Simulation summary

SrZnAsI [R-3m]; HISS; calculated minimum direct band gap 1.517 eV
Al$_{3}$As$_{2}$Sb [P3m1], +2% biaxial strain in the (0001) plane; mTASK; calculated minimum direct band gap 2.245 eV
Mg$_{7}$Se$_{2}$Te$_{5}$ [R3m]; HSE06; calculated minimum direct band gap 2.711 eV; orientationally averaged effective hole mass (harmonic average) 0.581 mₑ
cinnabar-type mercury selenide; HSE06+D3(BJ); calculated minimum direct band gap 1.335 eV [measured: HgSe (F-43m): band gap = 0.0 eV (zero-gap material)]
Pb$_{4}$PBiO [I4mm], on the lattice of Ba4PBiO; HSE06; calculated minimum direct band gap 0.774 eV
HfZrSnSe$_{6}$ [R3]; HISS+SOC; calculated minimum direct band gap 1.473 eV
Mg$_{2}$Zn$_{2}$S$_{3}$Se [P3m1], -1% uniaxial strain along [11-20]; HSE12s; calculated minimum direct band gap 3.045 eV; strain energy 0.498 meV atom⁻¹; axial stress under uniaxial loading (tensile positive) -0.725 GPa
AlBN2 [Pmn21], -1.5% biaxial strain in the (001) plane; DD-PBE0; calculated minimum direct band gap 6.675 eV
BAl$_{2}$As$_{2}$Sb [Pm]; HSE06; calculated minimum direct band gap 1.603 eV
TiGeO$_{4}$ [I-4m2]; r²SCANh+SOC; calculated minimum direct band gap 3.950 eV
MgZnCd5Te7 [Cm]; HSE12; calculated minimum direct band gap 2.064 eV
LiTaIrAl [F-43m]; rSCAN; calculated minimum direct band gap 1.347 eV
BaMgAsH [P4/nmm]; LDA; calculated minimum direct band gap 1.382 eV
HgGaCl$_{4}$ [P-1]; RS-DDH; calculated minimum direct band gap 4.981 eV
In4Se3S [R3m], -1% biaxial strain in the (0001) plane; DD-r²SCANH; calculated minimum direct band gap 1.783 eV
Cs4H4TeSSe2 [No. 8]; HSE12s; calculated minimum direct band gap 3.569 eV